[DFT (r2SCAN)] TaGe2 (P6222): computed electronic band gap = 0.00 eV [measured: band gap = 0 eV (C40, a metal, no gap)]
[DD-r²SCANH with spin-orbit coupling] rhombohedral magnesium zirconate (R3c, no. 161): computed electronic band gap = 7.60 eV